Calculated properties

InMo2Se4 (space group R-3m) by r²SCAN => energy of formation -0.60 eV/atom